[SevenNet-l3i5 (machine-learned potential)] tetragonal Ru2Co2GeSi in No. 99: E_form = -0.1 eV per atom
[GGA-PBEsol] Zr6ZnSb2 in P-62m: E_form = -0.6 eV per atom
[GAM] orthorhombic Sn2Hg2STe3 in No. 47: E_form = 0.0 eV per atom
[SevenNet-l3i5 (machine-learned potential)] orthorhombic Co6WTa5 in No. 71: E_form = -0.1 eV per atom
[HSE] orthorhombic SnNi3Y3 in No. 63 (remark: doubtful: it includes the strain energy of another functional's geometry): E_form = -0.6 eV per atom
[HSE] tetragonal Hf2OCl5 in No. 139 (remark: doubtful: it includes the strain energy of another functional's geometry): E_form = -2.0 eV per atom
[r²SCAN] tetragonal Zn2V3 in No. 139: E_form = 0.0 eV per atom
[r²SCAN] tetragonal MnBa2SeO6 in No. 123 (remark: not the ground state): E_form = -2.0 eV per atom